First-principles data

## 2H-WS2, complex of a missing sulfur atom and a carbon-on-sulfur substitution, 2H polytype, lattice parameters from experiment, C3v defect in the 0 charge state
HSE06 results
average C–W bond length over 3 bonds to the defect C: 1.962 Å